Computed values

the reaction SiH3Cl* → SiH2Cl* + H* on Si-terminated NiSi2(111) precovered with 15.6 Ni per nm², 1.15 nm² cell by r2SCAN+rVV10//rev-vdW-DF2 (remark: not checked against measurements) -> energy change of the surface reaction, each species adsorbed on its own -0.20 eV
decomposition of Si3H8* to SiH3SiH2* + SiH3* on CO-covered Co/Si-terminated CoSi(100) at 3.4 CO/nm², lateral cell area: 1.17 nm² by optB88-vdW//rev-vdW-DF2 (remark: not checked against measurements; it may split as it lands) -> energy change of the surface reaction, each species adsorbed on its own -1.33 eV
reduced-density amorphous SiO2, reaction Si-O + H2 → Si-H + H-O of one molecule with one Si-O bond, representative scissile bond of 1.61 Å, attacked Si center 4-fold coordinated by O, departing O 2-fold by Si with a bond angle of 146° by r2SCAN+rVV10 (remark: this method missed its lab check on reaction energies; the glass is a bond-switching model; the attacked bond doesn't fully break) -> reaction energy relative to the gas-phase molecule and the pristine glass (negative = exothermic) 1.71 eV
the reaction COOH* → CO2* + H* on Si-terminated ZrSi2(021) (axes c < a < b) by RPBE//rev-vdW-DF2 (remark: not checked against measurements) -> energy change of the surface reaction, each species adsorbed on its own -0.01 eV
otherwise clean GaP(110), reaction Ga(C2H5)2* → GaC2H5* + H* + C2H4(g) (β-hydride elimination; the group's β H atom goes to a surface Ga atom that is three or more bonds from its site) at two bonded surface atoms (Ga-H and P-Ga(C2H5)2), lateral cell size 1.25 nm² by r2SCAN+rVV10 (remark: not checked against measurements) -> ΔE_rxn (to separated products) 1.42 eV, ΔE_rxn to the adsorbed products, prior to product desorption 0.75 eV, energy cost of releasing the product molecule from the surface into the gas phase 0.68 eV
BOC(CF3)(CHC(CF3)(O))* → hfac* + B* on the Ir(100) surface, hfac: hexafluoroacetylacetonate by RPBE//rev-vdW-DF2 (remark: not checked against measurements) -> energy change of the surface reaction, each species adsorbed on its own -0.06 eV
reaction Ni(CH3CH(CH2)CH3)(tmeda)Cl* + H* → Ni(tmeda)Cl* + CH3CH(CH3)CH3* on Al-terminated NiAl(100), tmeda: tetramethylethylenediamine by RPBE//rev-vdW-DF2 (remark: this method puts whole depositions too far uphill) -> energy change of the surface reaction, each species adsorbed on its own -2.92 eV
LaF3(0001), ligand transfer F* + Al(CH3)3 → CH3* + AlF(CH3)2, which hands CH3 to a top La atom (originally bonded to 9 F; already with 2 CH3 in place of as many F), 1.33 nm² cell by rev-vdW-DF2//r2SCAN+rVV10 (remark: not checked against measurements; the ligand ends on another atom) -> E_rxn, isolated reactants to isolated products 0.83 eV, reaction energy of the product desorption step 0.89 eV
elementary step CH3CH2I* → CH2CH2I* + H* on Cl-covered Mo(110) with 8.9 preadsorbed Cl atoms per nm², lateral cell area: 1.12 nm² by r2SCAN+rVV10//rev-vdW-DF2 (remark: not checked against measurements; the layer rearranges into a higher form than its reference, and a lower one may exist) -> energy change of the surface reaction, each species adsorbed on its own 1.06 eV
W(110) with a terrace Br density of 3.5 per nm², etch step *WBr4 + *Br → WBr5(g) (the W is an adatom, and takes Br from the terrace), A = 1.13 nm² per surface cell by RPBE//r2SCAN+rVV10 (remark: not checked against measurements; other bonds change too; the open-shell product is less sure) -> net reaction energy after product desorption 4.01 eV, reaction energy of the product desorption step 3.40 eV
dissociation of adsorbed CH2N(CH2)CH2CH2N into adsorbed CH2N(CH)CH2CH2N and H on the Co/Si-terminated CoSi2(110) surface by rev-vdW-DF2 (remark: not checked against measurements) -> energy change of the surface reaction, each species adsorbed on its own 0.12 eV
the reaction Al(EtCp)(CH3)* → Al(EtCp)* + CH3* on Al-terminated Ni2Al3(10-11) by RPBE//rev-vdW-DF2 (remark: this method puts whole depositions too far uphill; an adsorbate's ring lies on the surface, and has nearly left its metal) -> energy change of the surface reaction, each species adsorbed on its own -0.94 eV
CHCC* → CCC* + H* on Al/Cu-terminated θ-CuAl2(101) by RPBE//rev-vdW-DF2 (remark: not checked against measurements; the surface itself rearranges) -> energy change of the surface reaction, each species adsorbed on its own 0.70 eV
Hf(NH)Br(a) → HfBr(a) + NH(a), HfN(100), Hf/N termination by optB88-vdW//rev-vdW-DF2 (remark: this method puts whole depositions too far uphill) -> energy change of the surface reaction, each species adsorbed on its own 2.31 eV
formation of Si(CH3)(OC(CH3)(CHC(CH3)(O)))* and CH3* from Si(CH3)2(OC(CH3)(CHC(CH3)(O)))* on the Cu(111) slab by optB88-vdW//rev-vdW-DF2 (remark: not checked against measurements) -> energy change of the surface reaction, each species adsorbed on its own 0.96 eV
CCN* → CN* + C* on Pt(111) by optB88-vdW//rev-vdW-DF2 (remark: not checked against measurements) -> energy change of the surface reaction, each species adsorbed on its own 0.45 eV
bond scission of adsorbed SiICH3 that gives CH3* and SiI* on the Si-terminated (110) surface of Mo5Si3 by rev-vdW-DF2 (remark: not checked against measurements) -> energy change of the surface reaction, each species adsorbed on its own 0.27 eV
amorphous La2Si2O7, reaction La-O + NH3 → La-NH2 + H-O of one molecule with one La-O bond, at one 2.36 Å bond picked for a low transition state, with the attacked La bonded to 7 O, and the leaving O to 3 La at angles of 109° and 110° to the bond by r2SCAN+rVV10 (remark: this method missed its lab check on reaction energies; a learned potential made the glass; other bonds change too; the search is unsure in glasses with a metal; the attacked bond doesn't fully break) -> reaction energy relative to the gas-phase molecule and the pristine glass (negative = exothermic) -0.49 eV
hydroxylated bixbyite Y2O3(111), with 3.1 bridging OH per nm², etch step *Y + *OH + HF(g) + NH3(g) → *Y-F + H2O(g) + NH3(g) (HF turning OH into H2O, with NH3 as the proton's relay), A = 1.94 nm² per surface cell by rev-vdW-DF2//r2SCAN+rVV10 (remark: not checked against measurements) -> E_rxn, isolated reactants to isolated products -0.60 eV
GaF3(01-12), fivefold site, ligand transfer F* + SiCl3(CH3) → Cl* + SiFCl2(CH3), which hands Cl to a top Ga atom (originally bonded to 5 F), A = 2.01 nm² per surface cell by rev-vdW-DF2//r2SCAN+rVV10 (remark: not checked against measurements; the ligand ends on another atom) -> ΔE_rxn from the most strongly bound state found to the separated products 0.66 eV
Nb2O5 glass, reaction Nb-O + H2 → Nb-H + H-O of one molecule with one Nb-O bond, attack at Nb 5-fold coordinated by O, leaving O 2-fold coordinated by Nb with a 99° bond angle, one 1.88 Å bond chosen for low TS and product energies by PBE0-D3(BJ) on r2SCAN+rVV10 geometries (remark: the same calculation in r2SCAN+rVV10 missed its lab check on reaction energies; a learned potential made the glass; other bonds change too; the search is unsure in glasses with a metal; reducing the cations instead may be far more favourable; the attacked bond doesn't fully break) -> reaction energy relative to the gas-phase molecule and the pristine glass (negative = exothermic) -0.42 eV
reaction Rh(cyclo[CCHCHCHCH])* → Rh* + cyclo[CCHCHCHCH]* on Si-terminated MnP-type RhSi(011) (axes b < a < c) precovered with 15.2 Si per nm², lateral cell area: 1.58 nm² by optB88-vdW//rev-vdW-DF2 (remark: this method puts whole depositions too far uphill; the surface itself rearranges; an adsorbed state may be short-lived) -> energy change of the surface reaction, each species adsorbed on its own 0.44 eV
clean adatom-covered Si(111)-(2×2) surface, reaction P(SiH3)3(g) → P(SiH3)2* + SiH3* (dissociative adsorption; P(SiH3)2 goes to the Si adatom and SiH3 to the Si rest atom) at an adatom and the nearest rest atom (bare Si and bare Si), lateral cell area of 1.54 nm² by HSE06-D3(BJ)//r2SCAN+rVV10 (remark: not checked against measurements) -> product energy referenced to the separated reactants -2.84 eV
reaction SiH2Cl2* → SiH2Cl* + Cl* on Si-terminated PtSi(011) (axes b < a < c) precovered with 17.7 Pt per nm², lateral cell area: 1.58 nm² by r2SCAN+rVV10//rev-vdW-DF2 (remark: not checked against measurements; an adsorbed state may be short-lived; it may split as it lands) -> energy change of the surface reaction, each species adsorbed on its own -0.82 eV
TeO2 glass, reaction Te-O + NH3 → Te-NH2 + H-O of one molecule with one Te-O bond, representative scissile bond of 1.99 Å, attacked Te center 4-fold coordinated by O, departing O 2-fold by Te with a bond angle of 126° by PBE0-D3(BJ) on r2SCAN+rVV10 geometries (remark: the same calculation in r2SCAN+rVV10 missed its lab check on reaction energies; a learned potential made the glass; other bonds change too) -> reaction energy relative to the gas-phase molecule and the pristine glass (negative = exothermic) 0.71 eV
SiH4* dissociation into SiH3* and H* on Si-terminated NbSi2(10-12) with 16.9 preadsorbed Nb atoms per nm², lateral cell area: 1.53 nm² by optB88-vdW//rev-vdW-DF2 (remark: not checked against measurements; the surface itself rearranges; the layer rearranges into a lower form than its reference; an adsorbed state may be short-lived; it may split as it lands; the layer is metastable) -> energy change of the surface reaction, each species adsorbed on its own -0.71 eV
reaction Al(C2H5)(CH3)* → Al(C2H5)* + CH3* on Al-terminated D0₂₃-ZrAl3(110) by rev-vdW-DF2 (remark: this method puts whole depositions too far uphill) -> energy change of the surface reaction, each species adsorbed on its own -0.17 eV
Si0.5Ge0.5(100)(2×1) with one F per dimer atom, etch step (*Ge)(*Si)(*SiF)GeF + F(g) → (*Si)(*SiF)GeF2 + *Ge• (F• breaking the Ge-Ge back bond), at a site where one Ge atom starts bonded to F at 1.74, Si at 2.40, Si at 2.47, Ge at 2.44 Å, 1.22 nm² cell by r2SCAN+rVV10 (remark: not checked against measurements; its electronic state is in doubt; one random arrangement of the alloy) -> energy of reaction, separated reactants to product -3.05 eV
hydroxylated α-Al2O3 (0001) with a bridging OH density of 15.3 nm⁻², reaction O-H* + YCp3 → O-Y(C5H5)2* + CpH (first ligand exchange), lateral cell size 1.37 nm² by rev-vdW-DF2//r2SCAN+rVV10 (remark: not checked against measurements) -> E(separated products) − E(separated reactants) -0.42 eV, ΔE_rxn (separated reactants → separated products, best site found) -0.74 eV, energy of reaction with all products still adsorbed, relative to the isolated reactants -1.01 eV, energy cost of releasing the product molecule from the surface into the gas phase 0.59 eV
otherwise hydrogen-covered germanium (110) surface, reaction CH3* + H* → CH4(g) (recombinative desorption) at two top atoms that face each other across a trough (Ge-CH3 and Sn-H), lateral cell area of 1.36 nm² by r2SCAN+rVV10 (remark: not checked against measurements) -> energy of reaction to the separated products 0.92 eV, reaction energy with products still adsorbed 0.80 eV, E_des (product) 0.12 eV
GeSe glass, reaction Ge-Se + HCl → Ge-Cl + H-Se of one molecule with one Ge-Se bond, mean from a sample of 3 typical bonds by PBE0-D3(BJ) on r2SCAN+rVV10 geometries (remark: the same calculation in r2SCAN+rVV10 missed its lab check on reaction energies; a learned potential made the glass; many such bonds gave no path; at some sites the attacked bond doesn't fully break) -> reaction energy relative to the gas-phase molecule and the pristine glass (negative = exothermic) 0.82 eV
otherwise clean InN(10-10) surface, reaction H* + H* → H2(g) (recombinative desorption) at two bonded surface atoms (In-H and N-H), lateral cell area of 1.61 nm² by HSE06-D3(BJ)//r2SCAN+rVV10 (remark: not checked against measurements) -> energy of reaction to the separated products 2.11 eV, reaction energy with products still adsorbed 1.93 eV, E_des (product) 0.17 eV